PBEsol + Boltzmann transport with a constant mean free path predicts that Au<sub>4</sub>In<sub>2</sub>K [I4/mcm] (r2SCAN structure) (remark: the same calculation in r2SCAN missed its lab check; so anisotropic that a polycrystal's value can lie far from the mean) has an ordinary Hall coefficient for B ∥ a and ω<sub>cτ</sub> ≪ 1 at 295 K (R<sub>H</sub> < 0 for electrons) of -1.69 ×10⁻¹⁰ m³/C, a weak-field ordinary Hall constant at 295 K for a c-axis field (positive if hole-like) of 2.49 ×10⁻¹⁰ m³/C and an orientation-averaged normal Hall coefficient at 295 K (low field, negative for n-type conduction) of -0.294 ×10⁻¹⁰ m³/C. r2SCAN+rVV10//rev-vdW-DF2 predicts that SiF<sub>3</sub>CH<sub>3</sub> adsorbed on the Ir(111) surface (remark: the same calculation in rev-vdW-DF2 missed its lab check) has an E<sub>ads</sub> (negative if bound) of -0.43 eV and a formation energy (gas-phase reference states: CH<sub>4</sub>, SiH<sub>4</sub>, HF, H<sub>2</sub>) of -4.54 eV. ωB97M-V//ωB97X-D3(BJ) predicts that the gas-phase dissociation Ir(thd)(CO) → Ir(thd) + CO (thd: 2,2,6,6-tetramethyl-3,5-heptanedionato) (remark: not checked against measurements; far from the other functionals) has a bond cleavage energy at 0 K of 2.92 eV. HSE06-D3(BJ)//r2SCAN+rVV10 predicts that the reaction [C6H4N3]* + Ru(EtCp)2 → EtCp* + [C6H4N3]Ru(EtCp) (Ru(EtCp)2 = bis(ethylcyclopentadienyl)ruthenium) at a full inhibitor layer of benzotriazole (bound by benzotriazole + OH* → C6H4N3* + H2O; 2.1 per nm²) on amorphous SiO2 with 4.1 OH per nm² (1.45 nm² cell) (remark: not checked against measurements; one patch of a glass that a learned potential made; the slab has a lower form) has a reaction energy from the separated reactants to the separated products of 2.87 eV. r2SCAN gives interstitial Na in cubic BAs [F-43m] (charge +1) a d(Na–B) for the 4 closest B atoms of 2.19 Å, a stretching force constant between sodium and each of its 4 nearest boron atoms of 6.2 eV/Å², a d(Na–As) for the 6 closest As atoms of 2.50 Å and a stretching force constant between sodium and each of its 6 nearest arsenic atoms of 5.3 eV/Å². r2SCAN+rVV10//rev-vdW-DF2 gives the cyclo-C(CH<sub>3</sub>)(O)CHCHCHCH adsorption structure on Rh(111) (remark: the same calculation in rev-vdW-DF2 missed its lab check; the slab's lower magnetic state isn't used) a ΔE<sub>f</sub> (vs. CH<sub>4</sub>(g), H<sub>2</sub>O(g), H<sub>2</sub>(g)) of 5.73 eV. rev-vdW-DF2 gives the dissociation of adsorbed SiFI into adsorbed SiI and F on the Ni/Si-terminated NiSi(111) surface (remark: this method missed its lab check; the surface itself rearranges; an adsorbate has partly split) an activation energy from the adsorbed reactant of 0.90 eV. r2SCAN+rVV10 predicts that one CH4 molecule in a-SiBCN (8 at.% H, Si<sub>28</sub>B<sub>24</sub>N<sub>54</sub>C<sub>8</sub>H<sub>10</sub> supercell) (at one cell's lowest site, centred 2.42 Å from the nearest atom of the undisturbed glass, closest contact H to H 2.20 Å, at rest) (remark: the glass is a bond-switching model; for the intact gas, which may also react with the glass) has a 13th highest harmonic frequency of the guest (host atoms fixed) of 130 cm^-1, a 14th highest harmonic frequency of the guest (host atoms fixed) of 130 cm^-1 and a 15th highest harmonic frequency of the guest (host atoms fixed) of 110 cm^-1.